Compound	Symmetry	Functional	Heat of formation [eV atom⁻¹]
HfVNb2N4	P-6m2	DFT (r2SCAN)	-1.36